Calculated properties

Within r²SCAN+rVV10, a 2D sheet of Sn3TaSe8 in C2/m, #12 (1 layer) (remark: doubtful) is found to have a density of states within about 0.2 eV of the Fermi level of 0.231 states/eV per atom.